## amorphous gallium zinc oxide with an atomic Ga:Zn ratio of 1:2, 24 Ga atoms, defect-free quenched configuration #4
r2SCAN results
remark: not checked against measurements; a learned potential made the glass
mean initial-state Ga 1s BE shift of the 19 atoms with 4 O nearest neighbors (vs. the overall Ga mean): 0.01 eV
mean initial-state Ga 1s BE shift of the 5 atoms with 5 O nearest neighbors (vs. the overall Ga mean): -0.05 eV